GGA-PBE predicts that F at the O position (site 2 of 4) in CdZnW2O8 (P2) (doped with 12.5% fluorine) has a net spin moment of the cell of 0.995 μB and a largest spin moment on one atom of 0.555 μB.
AM05 gives a neutral F interstitial in MgZnO2 (R-3m) (28-atom cell) a net spin moment of the cell of 1 μB and a largest spin moment on one atom of 0.470 μB.
r2SCAN meta-GGA predicts that Ge substituting for Al in NiAlF5 (C2/m) (1 in 4) (remark: doubtful: the moment doesn't fit the electron count, so bands are partly filled on this k-mesh) has a net spin moment of the cell of 0.613 μB and a largest spin moment on one atom of 1.765 μB.
DFT-LDA gives a neutral Sn vacancy defect in SnSi5 (P3m1) (supercell size: 24 atoms) (remark: doubtful) a net spin moment of the cell of 0.000 μB.
PBEsol+D3(BJ) gives neutral interstitial N in rock salt GaN (supercell size: 32 atoms) (remark: doubtful: the moment doesn't fit the electron count, so bands are partly filled on this k-mesh) a net spin moment of the cell of 0.564 μB and a largest spin moment on one atom of 0.058 μB.
GGA-PBE predicts that a neutral Ti vacancy defect in ordered Zr0.5Ti0.5O2 (Pmc21) (supercell size: 24 atoms) (remark: doubtful: the moment doesn't fit the electron count, so bands are partly filled on this k-mesh) has a net spin moment of the cell of 2.494 μB and a largest spin moment on one atom of 0.714 μB.
GGA-PBE gives a neutral Mn vacancy in Na2MnCl4 (Pbam) (28-atom cell) a net spin moment of the cell of 13 μB and a largest spin moment on one atom of 4.361 μB.
GGA-PBEsol gives a neutral Fe-on-As antisite in FeAsCl (Pmn21) (supercell size: 24 atoms) a net spin moment of the cell of 3 μB and a largest spin moment on one atom of 2.591 μB.
r2SCAN meta-GGA predicts that Mn at the Ni position (3-fold site) in Ni20B6Sn3 (Fm-3m) (1/20 substitution) (remark: doubtful: the moment doesn't fit the electron count, so bands are partly filled on this k-mesh) has a net spin moment of the cell of 6.413 μB and a largest spin moment on one atom of 3.436 μB.
GGA-PBE predicts that Pb substituting for In in InGaAl3N5 (R3m) (1 in 4) (remark: doubtful: the moment doesn't fit the electron count, so bands are partly filled on this k-mesh) has a net spin moment of the cell of 0.875 μB and a largest spin moment on one atom of 0.220 μB.
PBE+D3(BJ) predicts that Sn at the Ga position (site 3 of 3) in ordered Ga1.5Al0.5O3 (Cm) (1/9 substitution) (remark: doubtful) has a net spin moment of the cell of 0.229 μB and a largest spin moment on one atom of 0.070 μB.
DFT-LDA gives a neutral Zn vacancy defect (site 2 of 4) in ordered Mg0.125Zn0.875O (Amm2) (supercell size: 32 atoms) a net spin moment of the cell of 1.981 μB and a largest spin moment on one atom of 0.395 μB.
optB86b-vdW gives a neutral H interstitial defect in ordered W0.5Mo0.5Se2 (P-6m2) (supercell size: 24 atoms) (remark: doubtful) a net spin moment of the cell of 0.006 μB and a largest spin moment on one atom of 0.002 μB.
PBE+U gives P at the O position in 3R-LaCuO2 (1/16 substitution) a net spin moment of the cell of 1 μB and a largest spin moment on one atom of 0.465 μB.
WC predicts that Ga at the Sn position (next to 4 S and 2 Se) in ordered SnS1.25Se0.75 (R3m) (doped with 12.5% gallium) (remark: doubtful: the moment doesn't fit the electron count, so bands are partly filled on this k-mesh) has a net spin moment of the cell of 0.760 μB and a largest spin moment on one atom of 0.207 μB.
DFT-LDA predicts that Pb substituting for Bi (3-fold site) in BiSbS3 (Cm) (1 in 6) (remark: doubtful) has a net spin moment of the cell of 0.028 μB and a largest spin moment on one atom of 0.004 μB.
DFT-LDA predicts that P at the O position (next to 1 Ge, 1 Si and 1 Sn) in Sn2SiGeO8 (Immm) (1/16 substitution) has a net spin moment of the cell of 0.926 μB and a largest spin moment on one atom of 0.302 μB.
RPBE predicts that a neutral O vacancy defect (6-fold site) in BaSrTi2O6 (R3m) (supercell size: 30 atoms) (remark: doubtful: the moment doesn't fit the electron count, so bands are partly filled on this k-mesh) has a net spin moment of the cell of 0.799 μB and a largest spin moment on one atom of 0.172 μB.
MS2 predicts that Sn at the Al position in 2H-AlN (1/18 substitution) has a net spin moment of the cell of 0.926 μB and a largest spin moment on one atom of 0.162 μB.
r2SCAN meta-GGA predicts that Fe at the Ti position in Li2TiF6 (P42/mnm) (1/4 substitution) has a net spin moment of the cell of 4 μB and a largest spin moment on one atom of 3.160 μB.
GGA-PBEsol predicts that a neutral Si vacancy defect in ordered Sn0.5Si0.5O2 (P-421m) (supercell size: 24 atoms) has a net spin moment of the cell of 3.965 μB and a largest spin moment on one atom of 0.529 μB.
GGA-PBEsol predicts that Al substituting for Be in BeCo (Pm-3m) (1 in 16) (remark: doubtful) has a net spin moment of the cell of 5.424 μB.
DFT-LDA gives P at the S position in ordered GaSe0.5S0.5 (P-6m2) (1/8 substitution) (remark: doubtful) a net spin moment of the cell of 0.204 μB and a largest spin moment on one atom of 0.018 μB.
GGA-PBEsol predicts that N at the O position (site 6 of 8) in Zr2TiGeO8 (Cm) (doped with 4.17% nitrogen) has a net spin moment of the cell of 0.999 μB and a largest spin moment on one atom of 0.480 μB.